| Formula | Symmetry | Functional | Shear modulus (Hill average) [GPa] | Young's modulus (Hill average) [GPa] | Elastic constant C11 [GPa] | Elastic constant C12 [GPa] | Elastic constant C44 [GPa] | Poisson's ratio (Hill average) |
|---|---|---|---|---|---|---|---|---|
| Lu2CaS4 | Fd-3m | MACE-MPA-0 (machine-learned potential) | 14.70 | 40.79 | 69.95 | 55.41 | 23.49 | 0.387 |